First-principles data

[r2SCAN+rVV10 with HSE06 band edges] Immm Sr2PdO3(001) on P-1 Nb2Se9(010): band offset VBM(film) − VBM(substrate) = -0.891 eV, band offset CBM(film) − CBM(substrate) = -0.349 eV
[r2SCAN+rVV10 with HSE06 band edges] lead zirconate (100) (Pbam) on a SrP(10-10) (P-62m) substrate: band offset VBM(film) − VBM(substrate) = -2.70 eV, band offset CBM(film) − CBM(substrate) = -0.301 eV
[r2SCAN+rVV10] Fm-3m YP(100) on Fm-3m TiC(100): work of separation (WoS) = 1.14 J m⁻², shortest distance across the interface = 1.86 Å, work function of the film minus that of the substrate = -0.445 eV
[r2SCAN+rVV10 with HSE06 band edges] AgScO₂(01-12) (R-3m) on a tin dioxide (100) (P4₂/mnm) substrate, fit 3: band offset VBM(film) − VBM(substrate) = 1.34 eV, band offset CBM(film) − CBM(substrate) = 2.01 eV
[r2SCAN+rVV10] Fm-3m Au(111) on P42/mnm FeGa3(111) (remark: this method failed a lab check: work of separation): work of separation (WoS) = 2.32 J m⁻²
[r2SCAN+rVV10] silicon(111) (Fd-3m) with a BaMg₂Bi₂(0001) (P-3m1) overlayer: shortest distance across the interface = 2.50 Å
[r2SCAN+rVV10] calcium fluoride (111) (Fm-3m) with an aluminum tantalate (010) (Pbcn) overlayer: work of separation (WoS) = 0.866 J m⁻², shortest distance across the interface = 1.82 Å, interface dipole potential = 1.29 eV
[r2SCAN+rVV10] zinc germanium arsenide (100) (I-42d) with a CaGeN₂(001) (I-42d) overlayer: work of separation (WoS) = 1.55 J m⁻², shortest distance across the interface = 1.80 Å, interface dipole potential = -0.892 eV
[r2SCAN+rVV10 with HSE06 band edges] sodium iodide (110) (Fm-3m) on an yttrium orthoaluminate (100) (Pnma) substrate: band offset VBM(film) − VBM(substrate) = 1.54 eV, band offset CBM(film) − CBM(substrate) = -1.35 eV
[r2SCAN+rVV10] VRh₃(100) (Pm-3m) with an aluminum(111) (Fm-3m) overlayer, fit 4: work of separation (WoS) = 4.73 J m⁻², shortest distance across the interface = 2.38 Å, work function of the film minus that of the substrate = -0.673 eV
[DFT-r2SCAN] zirconium disilicide on a Cd₂SeTe(001) substrate: γ_int = -0.128 J m⁻²
[r2SCAN+rVV10 with HSE06 band edges] Pm-3m SrTiO3(100) on P4/nmm SrTiN2(001): band offset VBM(film) − VBM(substrate) = -1.24 eV, band offset CBM(film) − CBM(substrate) = 0.182 eV
[r2SCAN+rVV10] MgAl₂C₂(0001) (P-3m1) with a vanadium nitride (100) (Fm-3m) overlayer: shortest distance across the interface = 1.99 Å, interface dipole potential = 0.327 eV
[DFT-r2SCAN] Ta₃Cu deposited on a-ZrO₂ (remark: a learned potential made the glass): work function of the separated electrode = 4.07 eV, work of adhesion W_ad for rigid separation = 3.24 J m⁻²
[r2SCAN+rVV10] alumina(100) (C2/m) with a gallium oxide (100) (C2/m) overlayer: work of separation (WoS) = 1.72 J m⁻², shortest distance across the interface = 1.97 Å, interface dipole potential = -0.183 eV
[r2SCAN+rVV10 with HSE06 band edges] P63/mmc AgAlO2(10-10) on Fm-3m MgO(100): band offset VBM(film) − VBM(substrate) = -0.308 eV, band offset CBM(film) − CBM(substrate) = -4.12 eV